First-principles data

Task: estimate the r²SCAN with semicore states result for an O atom (bonded to 1 In, 1 Ga and 1 Zn at 1.84 to 2.05 Å) in amorphous In-Ga-Zn-O (In:Ga:Zn = 1:3:2) (defect-free, melt-quenched sample 5) (remark: such values missed their lab check; a learned potential made the glass; the sign means little, as η is near 1).
Answer: ¹⁷O C_Q 4.63 MHz

Q: What does r²SCAN give for a-InGaZnO4:H_i (defect charge -1, H bridging In and Ga at 1.87 and 1.87 Å respectively, H to nearest O 2.49 Å) (remark: a learned potential made the glass; this method's wavenumbers just missed their lab check)?
A: The highest H vibrational frequency in the harmonic approximation is 1420 cm^-1 and the H Bader charge is -0.47 e.

Task: estimate the rev-vdW-DF2 result for an adlayer of MeCp on Si-terminated ZrSi2(021) (axes c < a < b) (A = 1.53 nm²) (remark: not checked against measurements).
Answer: E_f per adsorbate at 0.7 nm⁻² (average, referenced to CH4(g) and H2(g)) 5.38 eV, E_f per adsorbate at 1.3 nm⁻² (average, referenced to CH4(g) and H2(g)) 5.39 eV, E_f per adsorbate at 2.0 nm⁻² (average, referenced to CH4(g) and H2(g)) 5.56 eV, E_f per adsorbate at 2.6 nm⁻² (average, referenced to CH4(g) and H2(g)) 5.70 eV, E_f per adsorbate at 3.3 nm⁻² (average, referenced to CH4(g) and H2(g)) 5.78 eV and E_f per adsorbate at 3.9 nm⁻² (average, referenced to CH4(g) and H2(g)) 5.99 eV

Q: What does PBEsol give for Co migration by the vacancy mechanism in fcc Ir (Fm-3m) (path: the lowest for long-range travel, on Ir's site, paired with a vacancy of Ir) (remark: it may have changed its form; this method missed its lab check)?
A: The migration energy at -2% biaxial strain in the (111) plane for the most favorable orientation is 2.399 eV and the migration energy at +2% biaxial strain in the (111) plane for the most favorable orientation is 2.052 eV.

Task: estimate the r²SCAN result for an O vacancy near the interface of SiO2 on the polar faces of GaN (0.7 Å into the amorphous SiO2 from interface 1, the Ga face, (0001), of GaN against SiO2, at a site bonded to 2 Ga + 1 Si, Fermi level at the VBM of GaN, against O2 molecules) (remark: one site in one model; not checked against measurements).
Answer: formation energy (q = +2) 2.42 eV, formation energy (q = +1) 3.80 eV, formation energy (q = 0) 4.78 eV and formation energy (q = -1) 7.43 eV

Task: estimate the r²SCAN+rVV10 result for a free-standing (001) film of 6 cation layers cut from polar orthorhombic (Pca21) HfO2 (polar axis c, in-plane lattice relaxed, with areas as cut, with 1 × (OH⁻ added on the positive face and H⁺ added on the negative face) per 26 Å² cell) (remark: not checked against measurements).
Answer: mean d(M–O_2c) at the P⁻ surface 2.00 Å, avg. O Bader charge (bound to 2 cations, negative polar face) -1.25 e, mean d(M–O_3c) at the P⁻ surface 2.15 Å, avg. O Bader charge (bound to 3 cations, negative polar face) -1.35 e, average cation–OH bond length for 2-fold coordinated OH on the negative polar surface 2.17 Å and mean Bader charge of μ_2-OH on the face at the negative end of the polarization -0.68 e

Q: What does r²SCAN-D4//ωB97X-D3(BJ) give for dissociative electron attachment to gas-phase RuH(CO)2 producing RuH(CO)⁻ and CO (remark: not checked against measurements; a ground state's spin is unsure)?
A: The thermodynamic threshold energy at 0 K is 1.21 eV.

Q: What does RPBE + Boltzmann transport give for B2LuRh3 (P6/mmm) (remark: the same calculation in r2SCAN missed its lab check; the mean free path is too short for Boltzmann transport to be reliable)?
A: The EMFP at 295 K, ∥ a (ρλ product / phonon-limited resistivity) is 3.53 nm, the EMFP at 295 K, ∥ c (ρλ product / phonon-limited resistivity) is 3.51 nm, the current-weighted electron MFP along a at 295 K is 4.48 nm and the current-weighted electron mean free path along the c axis at 295 K is 4.52 nm.

Task: estimate the r²SCAN on r²SCAN+rVV10 geometries result for a vacuum-separated ZrO2 (-101) slab containing 8 cation layers and constructed from the monoclinic structure (space group P21/c) (surface loading of 2 H2O for every 35 Å² of each face) (remark: the same calculation in r2SCAN+rVV10 missed its lab check).
Answer: surface energy σ (mean of both faces, relative to the crystal and free H2O at 0 K) 0.11 J m-2 and total-energy change on adsorption per H2O added to the pristine slab (negative if stabilizing) -1.492 eV

Task: estimate the RPBE result for Ga on a lattice site (Ga_Rh) in rhodium metal (remark: the same calculation in PBEsol missed its lab check).
Answer: isotropic elastic dipole (positive for lattice expansion) 0.7 eV

Task: estimate the harmonic transition-state theory on r²SCAN+rVV10//rev-vdW-DF2 result for Mo(CO)(NO)(ads) → Mo(CO)(ads) + NO(ads) on Mo(321) (remark: the same calculation in rev-vdW-DF2 missed its lab check on barriers).
Answer: log10 of the forward rate coefficient in s⁻¹ at 200 °C 6.5, log10 of the forward rate coefficient in s⁻¹ at 300 °C 7.7, log10 of the forward rate coefficient in s⁻¹ at 400 °C 8.5 and log10 of the reverse rate coefficient in s⁻¹ per surface site at 300 °C, for unit coverages of the reacting species 10.5

Task: estimate the rev-vdW-DF2 result for the reaction Ti(CH3)Cl3* + AlI2* → Ti(CH3)Cl2* + AlClI2* on Al-terminated γ-TiAl(110).
Answer: length of the breaking Ti-Cl bond in the transition state 3.47 Å, transition-state Cl–Al distance for the bond being formed 2.27 Å, magnitude of the imaginary vibrational wavenumber at the saddle point, slab kept rigid 14 cm^-1, total net Bader charge of the adsorbed species in the TS geometry -2.24 e and ZPVE correction to the forward barrier height -0.03 eV

Task: estimate the HSE06 on r²SCAN geometries result for iridium interstitial in hydrogenated SiCN glass, 39 at.% hydrogen (charge state -1, E_F at midgap, averaged over the lowest-energy site of each cell) (remark: not checked against measurements; the glass is a bond-switching model).
Answer: E_sol (ref. free Ir atom) -4.51 eV

Q: What does r²SCAN-D4//ωB97X-D3(BJ) give for H + MoF6 → HF + MoF5 (abstraction, gas phase) (remark: the same calculation in ωB97M-V missed its lab check on activation energies)?
A: The Δ‡H at 298 K (doublet PES, referenced to separated reactants) is 8.8 kJ mol⁻¹.

Q: What does harmonic transition-state theory on rev-vdW-DF2 give for *CH3C(CH3)N → *CH3C(CH2)N + *H over Co(0001) (remark: this method missed its lab check on barriers)?
A: The log10 of the forward rate coefficient in s⁻¹ at 200 °C is 4.9, the log10 of the forward rate coefficient in s⁻¹ at 300 °C is 6.2, the log10 of the forward rate coefficient in s⁻¹ at 400 °C is 7.2 and the log10 of the reverse rate coefficient in s⁻¹ per surface site at 300 °C, for unit coverages of the reacting species is 5.4.

Task: estimate the r²SCAN+rVV10 result for a loss peak (mostly the O-H stretch of OH bonded to Si) in the infrared difference spectrum (after less before, reacting groups only, field normal to the surface, 20 cm-1 line width) of the step O-H* + MoO2Cl2 → O-MoO2Cl* + HCl on Si(100)-(2×1) surface made up of H–Si–Si–OH dimers with all OH groups on one side of the row (simulation cell of 1.2 nm²) (remark: the product may have lower forms).
Answer: harmonic frequency ω 3789 cm^-1